Simulation summary

(110)-oriented MnFe<sub>2</sub>CoNi<sub>2</sub> surface (space group No. 123), 6.9 Å thick film
functional: DFT-r2SCAN
remark: doubtful
density of states within about 0.2 eV of the Fermi level: 0.839 states/eV per atom